Formula & Symmetry & Theory & Result \\
\hline
monoclinic LaSe₂F & Pm, no. 6 & r²SCAN+rVV10 & electron density of states mass 0.41 m_e; effective density of conduction states at 300 K 6.5e+18 per cm³; distance to the next conduction band 1.39 eV; hole mass 0.71 m_e; hole density of states mass 0.82 m_e; effective density of valence states at 300 K 1.9e+19 per cm³ \\
CaReBr6 & R-3 & r²SCAN+rVV10 & electron density of states mass 4.9 m_e; effective density of conduction states at 300 K 2.7e+20 per cm³; distance to the next conduction band of its spin 0.01 eV; hole mass 3.4 m_e; hole density of states mass 4.0 m_e; effective density of valence states at 300 K 2e+20 per cm³ \\
tetragonal NpKRb₂F₈ & I-4m2, no. 119 & DFT-r2SCAN & electron density of states mass 21 m_e; effective density of conduction states at 300 K 2.4e+21 per cm³; distance to the next conduction band of its spin 0.34 eV; distance to the conduction bottom of the other spin 1.31 eV; hole density of states mass 32 m_e; effective density of valence states at 300 K 4.5e+21 per cm³ \\
monoclinic NpNaF₅ & C2/c, no. 15 & DFT-r2SCAN & electron density of states mass 17 m_e; effective density of conduction states at 300 K 1.7e+21 per cm³; distance to the next conduction band of its spin 0.00 eV; distance to the conduction bottom of the other spin 0.30 eV; hole density of states mass 28 m_e; effective density of valence states at 300 K 3.6e+21 per cm³ \\
trigonal BiBaAsO₆ & P312, no. 149 & DFT-r2SCAN & electron density of states mass 0.55 m_e; effective density of conduction states at 300 K 1e+19 per cm³; distance to the next conduction band 2.89 eV; hole mass 6.0 m_e; hole density of states mass 16 m_e; effective density of valence states at 300 K 1.6e+21 per cm³ \\
monoclinic C₅H₃ClCuN₂O₂ & Pc, no. 7 & r²SCAN+rVV10 & electron density of states mass 18 m_e; effective density of conduction states at 300 K 2e+21 per cm³; distance to the next conduction band of its spin 0.01 eV; hole mass 30 m_e; hole mass within layers 21 m_e; hole density of states mass 14 m_e \\
monoclinic Fe₂TlCsCl₈ & C2/m, no. 12 & r²SCAN+U+rVV10 & electron density of states mass 17 m_e; effective density of conduction states at 300 K 1.8e+21 per cm³; distance to the next conduction band of its spin 0.00 eV; hole mass 6.4 m_e; hole density of states mass 6.0 m_e; effective density of valence states at 300 K 3.7e+20 per cm³ \\
monoclinic HgRbCl₃ & C2/m, no. 12 & r²SCAN+rVV10 & electron density of states mass 0.57 m_e; effective density of conduction states at 300 K 1.1e+19 per cm³; distance to the next conduction band 0.83 eV; hole mass 2.8 m_e; hole density of states mass 3.1 m_e; effective density of valence states at 300 K 1.3e+20 per cm³ \\
monoclinic VAl₂Li₃O₆ & C2/m, no. 12 & r²SCAN+U & electron density of states mass 11 m_e; effective density of conduction states at 300 K 9.3e+20 per cm³; distance to the next conduction band of its spin 1.10 eV; hole mass 5.8 m_e; hole density of states mass 7.1 m_e; effective density of valence states at 300 K 4.7e+20 per cm³ \\
tetragonal MnAgCsSe₂ & I-4m2, no. 119 & r²SCAN+rVV10 & electron density of states mass 0.28 m_e; effective density of conduction states at 300 K 3.7e+18 per cm³; distance to the next conduction band of its spin 0.39 eV; hole mass 1.5 m_e; hole density of states mass 5.2 m_e; effective density of valence states at 300 K 2.9e+20 per cm³ \\
orthorhombic BaZnTeO₃Cl₂ & Pnma, no. 62 & DFT-r2SCAN & electron density of states mass 5.9 m_e; effective density of conduction states at 300 K 3.6e+20 per cm³; distance to the next conduction band 0.00 eV; hole mass 9.5 m_e; hole density of states mass 5.5 m_e; effective density of valence states at 300 K 3.2e+20 per cm³ \\
monoclinic Zn₂Ca₂P₃ & C2/m, no. 12 & DFT-r2SCAN & electron density of states mass 1.2 m_e; effective density of conduction states at 300 K 3.5e+19 per cm³; distance to the next conduction band 0.18 eV; hole mass 0.43 m_e; hole density of states mass 1.1 m_e; effective density of valence states at 300 K 2.9e+19 per cm³ \\
triclinic C₃₀H₃₈S₁₂ & P-1, no. 2 & r²SCAN+rVV10 & electron density of states mass 6.1 m_e; effective density of conduction states at 300 K 3.8e+20 per cm³; distance to the next conduction band 0.19 eV; hole mass 8.0 m_e; hole density of states mass 6.3 m_e; effective density of valence states at 300 K 4e+20 per cm³ \\
rhombohedral ordered Na₁.₅Li₁.₅VF₆ & R-3c, no. 167 & r²SCAN+U & electron density of states mass 26 m_e; effective density of conduction states at 300 K 3.3e+21 per cm³; distance to the next conduction band of its spin 0.00 eV; distance to the conduction bottom of the other spin 1.24 eV; hole density of states mass 13 m_e; effective density of valence states at 300 K 1.2e+21 per cm³ \\
monoclinic YAgCsCl₆ & C2, no. 5 & r²SCAN+rVV10 & electron density of states mass 13 m_e; effective density of conduction states at 300 K 1.1e+21 per cm³; distance to the next conduction band of its spin 4.14 eV; hole mass 8.6 m_e; hole density of states mass 6.9 m_e; effective density of valence states at 300 K 4.5e+20 per cm³ \\
monoclinic GaSrNaP₂ & C2/m, no. 12 & r²SCAN+rVV10 & electron density of states mass 0.19 m_e; effective density of conduction states at 300 K 2e+18 per cm³; distance to the next conduction band 0.42 eV; hole mass 0.52 m_e; hole density of states mass 1.7 m_e; effective density of valence states at 300 K 5.6e+19 per cm³ \\
Na3Lu(CO3)3 & Ama2 & DFT-r2SCAN & electron density of states mass 0.77 m_e; effective density of conduction states at 300 K 1.7e+19 per cm³; distance to the next conduction band 0.26 eV; hole mass 3.3 m_e; hole density of states mass 3.6 m_e; effective density of valence states at 300 K 1.7e+20 per cm³ \\
Hf₂Am₂O₇ pyrochlore & - & DFT-r2SCAN & electron density of states mass 4.6 m_e; effective density of conduction states at 300 K 2.5e+20 per cm³; distance to the next conduction band of its spin 0.05 eV; distance to the conduction bottom of the other spin 1.63 eV; hole mass 5.4 m_e; hole density of states mass 8.2 m_e \\
CuAl(SO4)2 & C2/m & DFT-r2SCAN & electron density of states mass 0.65 m_e; effective density of conduction states at 300 K 1.3e+19 per cm³; distance to the next conduction band 2.20 eV; hole mass 18 m_e; hole density of states mass 20 m_e; effective density of valence states at 300 K 2.3e+21 per cm³ \\
monoclinic C₄O₈N₈Cl₄ & P2₁/c, no. 14 & r²SCAN+rVV10 & electron density of states mass 18 m_e; effective density of conduction states at 300 K 2e+21 per cm³; distance to the next conduction band 0.00 eV; hole mass 6.1 m_e; hole density of states mass 12 m_e; effective density of valence states at 300 K 9.9e+20 per cm³ \\
monoclinic MoK₂Br₅Cl & C2, no. 5 & r²SCAN+U+rVV10 & electron density of states mass 2.2 m_e; effective density of conduction states at 300 K 8.2e+19 per cm³; distance to the next conduction band of its spin 1.27 eV; hole mass 1.8 m_e; hole density of states mass 3.1 m_e; effective density of valence states at 300 K 1.4e+20 per cm³ \\
trigonal SnRb₂Sb₂Se₆ & P-3, no. 147 & r²SCAN+rVV10 & electron density of states mass 0.52 m_e; effective density of conduction states at 300 K 9.5e+18 per cm³; distance to the next conduction band 1.41 eV; hole mass 1.2 m_e; hole density of states mass 5.2 m_e; effective density of valence states at 300 K 3e+20 per cm³ \\
monoclinic Ag₅NaF₈ & C2, no. 5 & DFT-r2SCAN & electron density of states mass 9.6 m_e; effective density of conduction states at 300 K 7.5e+20 per cm³; distance to the next conduction band of its spin 2.11 eV; hole mass 5.1 m_e; hole density of states mass 5.9 m_e; effective density of valence states at 300 K 3.6e+20 per cm³ \\
monoclinic Pd₂SrP₃ & P2₁/c, no. 14 & DFT-r2SCAN & electron density of states mass 1.5 m_e; effective density of conduction states at 300 K 4.5e+19 per cm³; distance to the next conduction band 0.00 eV; hole mass 0.42 m_e; hole density of states mass 1.4 m_e; effective density of valence states at 300 K 4.1e+19 per cm³ \\
triclinic PdSe₆Br₂ & P-1, no. 2 & r²SCAN+rVV10 & electron density of states mass 3.7 m_e; effective density of conduction states at 300 K 1.8e+20 per cm³; distance to the next conduction band 0.63 eV; hole mass 1.3 m_e; hole density of states mass 1.5 m_e; effective density of valence states at 300 K 4.8e+19 per cm³ \\
BaSr2Ti2O7 & I4/mmm & DFT-r2SCAN & electron density of states mass 1.6 m_e; effective density of conduction states at 300 K 5.2e+19 per cm³; distance to the next conduction band 0.04 eV; hole mass 2.2 m_e; hole density of states mass 3.2 m_e; effective density of valence states at 300 K 1.5e+20 per cm³ \\
monoclinic Re₂CaBa₂N₆ & C2/m, no. 12 & DFT-r2SCAN & electron density of states mass 3.2 m_e; effective density of conduction states at 300 K 1.4e+20 per cm³; distance to the next conduction band 0.68 eV; hole mass 2.5 m_e; hole density of states mass 6.0 m_e; effective density of valence states at 300 K 3.7e+20 per cm³ \\
K2SrPa2O7 & I4/mmm & DFT-r2SCAN & electron density of states mass 11 m_e; effective density of conduction states at 300 K 8.8e+20 per cm³; distance to the next conduction band 0.01 eV; hole mass 5.2 m_e; hole density of states mass 6.0 m_e; effective density of valence states at 300 K 3.7e+20 per cm³ \\
alpha-PtO₂ & P-3m1, no. 164 & r²SCAN+rVV10 & electron density of states mass 3.3 m_e; effective density of conduction states at 300 K 1.5e+20 per cm³; distance to the next conduction band 1.31 eV; hole mass 2.5 m_e; hole density of states mass 10 m_e; effective density of valence states at 300 K 8.2e+20 per cm³ \\
monoclinic SmSbO₄ & P2₁/c, no. 14 & DFT-r2SCAN & electron density of states mass 0.53 m_e; effective density of conduction states at 300 K 9.8e+18 per cm³; distance to the next conduction band 1.63 eV; hole mass 6.8 m_e; hole density of states mass 11 m_e; effective density of valence states at 300 K 9.7e+20 per cm³ \\
orthorhombic AlScSr₂O₅ & Cmc2₁, no. 36 & DFT-r2SCAN & electron density of states mass 1.0 m_e; effective density of conduction states at 300 K 2.5e+19 per cm³; distance to the next conduction band 0.62 eV; hole mass 3.6 m_e; hole density of states mass 4.9 m_e; effective density of valence states at 300 K 2.7e+20 per cm³ \\
cubic Cr₄GaAgSe₈ & F-43m, no. 216 & DFT-r2SCAN & electron density of states mass 0.061 m_e; effective density of conduction states at 300 K 3.8e+17 per cm³; distance to the next conduction band of its spin 1.45 eV; distance to the conduction bottom of the other spin 0.70 eV; hole mass 2.0 m_e; hole density of states mass 4.1 m_e \\